{"compound": "bare Ge(100), with buckled dimers (p(2×2))", "system": "O atom (bonded to H and C, and to Ge of the surface) of intact adsorbed EtOH, coverage 0.78 per nm²", "method": "r2SCAN on r2SCAN+rVV10 geometries", "Bader charge on O in the ground state [e]": -1.18, "net Bader charge of the core-ionized oxygen atom, core-hole charge included [e]": -0.77, "gain in QTAIM electron population of the adsorbate due to the core hole (exaggerates the charge transfer)": 0.25}
{"compound": "CH2NCH2 adsorbed on Hf/N-terminated HfN(100)", "method": "optB88-vdW//rev-vdW-DF2", "remark": "the same calculation in rev-vdW-DF2 missed its lab check; the program warned about an electronic state", "ΔEf (vs. CH₄(g), NH₃(g), H₂(g)) [eV]": 1.62}
{"compound": "polar Pca2₁ HfO₂ containing Sr on 3.12% of cation sites together with compensating O-site vacancies on 1.56% of O sites", "system": "uniform switching with polar-spacer interchange, (111) film, ε_biax = -3%, one quasirandom Hf₃₁SrO₆₃ cell", "method": "DFT (LDA)", "remark": "the same calculation in r2SCAN+rVV10 missed its lab check; real films switch at far lower fields", "Ec (intrinsic, max. path slope, forward) [MV/cm]": 10.8, "backward intrinsic coercive field (maximum-slope estimate from the switching path) [MV/cm]": 10.4}
{"compound": "gaseous Mo(SiH3O)2F2", "method": "r2SCAN-D4//ωB97X-D3(BJ)", "singlet–triplet energy difference (singlet minus triplet) [kJ mol⁻¹]": 39.1}
{"compound": "the gas-phase ion-pair formation e⁻ + AlMe(OMe) → AlMe⁺ + OCH3⁻ + e⁻", "method": "PBE0-D3(BJ)//ωB97X-D3(BJ)", "remark": "not checked against measurements", "minimum energy thermochemically required for the reaction at 0 K [eV]": 9.59}
{"compound": "yttrium and silicon co-doped monoclinic ZrO₂ (P21/c) on 6.25% and 3.12% of cation sites respectively, with 1.56% of O sites vacant for charge compensation", "system": "0 GPa, Zr₂₉Y₂SiO₆₃ quasirandom supercell, single configuration", "method": "r2SCAN+rVV10", "remark": "not checked against measurements", "short lattice constant of the pseudocubic cell [Å]": 5.163, "intermediate axis length of the pseudocubic unit cell [Å]": 5.196, "longest pseudocubic lattice parameter [Å]": 5.357}
{"compound": "4H-SiC", "system": "Taᵢ defect, 4H phase, in the -1 charge state", "method": "DFT (r2SCAN)", "remark": "such values missed their lab check", "mean initial-state C 1s binding energy shift of 3 atoms at 2.2 Å from the defect centre, relative to the pristine crystal [eV]": -0.36, "mean initial-state C 1s binding energy shift of 3 atoms at 2.4 Å from the defect centre, relative to the pristine crystal [eV]": 0.17, "mean initial-state C 1s binding energy shift of 3 atoms at 3.7 Å from the defect centre, relative to the pristine crystal [eV]": -0.44, "C 1s XPS binding energy shift from the pristine host (initial-state approximation, one atom 4.8 Å away from the defect center) [eV]": -0.42}
{"compound": "bare (111)-oriented Cu", "system": "gain peak (mostly the bend of CH bonded to two C; the higher in wavenumber of 2 such) in the infrared difference spectrum (after less before, reacting groups only, field normal to the surface, 20 cm-1 line width) of the step aniline → NHPh* + H* (aniline dissociates at a bond to H), 0.9 nm² per periodic cell", "method": "r2SCAN+rVV10", "remark": "such values missed their lab check in r2SCAN+rVV10; the product may have lower forms", "vibrational frequency in the harmonic approximation [cm⁻¹]": 1486}
{"compound": "ZnO (P63mc) at a doping level of 1.2×10²¹ cm⁻³ (2.78% substitution of Zn by Mo)", "system": "neutral dopants in a periodic supercell, lattice constants fixed at the undoped r2SCAN values, 3m site symmetry, without SOC", "method": "DFT (r2SCAN)", "remark": "not checked against measurements", "mean energy of the lowest minority-spin Mo d level in the conduction band (above the valence band edge) [eV]": 3.17, "bottom of the lowest minority-spin Mo d level in the conduction band (above the valence band edge) [eV]": 3.13, "top of the lowest minority-spin Mo d level in the conduction band (above the valence band edge) [eV]": 3.21, "filling of the lowest minority-spin Mo d level in the conduction band [%]": 0.0, "share on Mo of the lowest minority-spin Mo d level in the conduction band [%]": 67}
{"compound": "beta-Si₃N₄", "space_group": "P6₃/m", "system": "P_N defect, N site surrounded by 3 Si atoms averaging 1.74 Å away, m_tot(q = -1) = 1 μB, m_tot(q = -2) = 0 μB, q = -2 not in its ground-state configuration", "method": "hybrid DFT (HSE06)", "remark": "one charge is never the lowest (negative U)", "(-/2-) CTL above the VBM [eV]": 5.12, "(-/2-) CTL below the CBM [eV]": 0.65}
{"compound": "amorphous SiO2 with 4.1 OH per nm²", "system": "band of the antisymmetric Si-O stretch of O bonded to two Si (mixed with the bend of OH bonded to Si; one mode per cell) at the reacting site before the step O-H* + O-SiMe2(NMe2)* → (O)2SiMe2* + HNMe2 (earlier: SiMe2(NMe2)2 binds at O-H and loses NMe2 as HNMe2), 1.5 nm² cell", "method": "r2SCAN+rVV10", "remark": "such values missed their lab check in r2SCAN+rVV10; one small patch, and a learned potential made the glass", "vibrational frequency in the harmonic approximation [cm⁻¹]": 1061}
{"compound": "one excess Mo atom in amorphous Si-rich silicon nitride (SiN) hydrogenated to 13 at.% H", "system": "total cell charge +4, mean over cells of the lowest-energy site", "method": "DFT (r2SCAN)", "remark": "this method missed its lab check; the glass is a bond-switching model; charge or spin leaves the guest in some cells", "shortest interatomic distance from Mo [Å]": 1.82}